At the DFT-PBEsol level, CrCo (Pm-3m) (on the lattice of CrAl) shows a magnetization M of 0.7 μB/atom.
According to DFT-PBEsol, Co8NiAg (P3m1) (under biaxial strain of +3% in the (11-20) plane) (remark: doubtful) has a magnetization M of 1.4 μB/atom.
At the DFT-PBEsol level, Fe2Co3Ni2 (R3m) (using the Ru2Co3Ni2 cell parameters) shows a magnetization M of 1.6 μB/atom.
According to optB88-vdW, CoPtNi2Cu4 (I4mm) has a magnetization M of 0.3 μB/atom.
At the DFT (LDA) level, FeGa5 (I4/mcm) shows a magnetization M of 0.1 μB/atom.
According to DFT-r2SCAN, Cr5Ir (P4/mmm) (under biaxial strain of -3% in the (001) plane) (remark: doubtful) has a magnetization M of 0.4 μB/atom.
At the WC level, CeAu2Ga2 (I4/mmm) shows a magnetization M of 0.2 μB/atom.
At the DFT-PBEsol level, Fe5Ge2 (Ibam) (+2% biaxial strain in the (001) plane) shows a magnetization M of 1.4 μB/atom.
At the DFT-r2SCAN level, MnGeSe4 (C2/m) (using the MnGeS4 cell parameters) shows a magnetization M of 0.5 μB/atom.
According to DFT-PBEsol, CoPt4 (I4/mmm) (+1.6% biaxial strain parallel to (001), zero out-of-plane strain) has a magnetization M of 0.6 μB/atom.
According to TASK, MgMnSe2 (P-4m2) (-1% biaxial strain in the (001) plane) has a magnetization M of 1.2 μB/atom.
At the DFT-PBEsol level, dicalcium ruthenate (Ca2RuO4) (Cmce) (at a pressure of 8 GPa) shows a magnetization M of 0.1 μB/atom.